Y3GeOS (P21/m) by DFT (r2SCAN) → permittivity at 633 nm (ε1) 5.6, permittivity at 633 nm (ε2) 8.2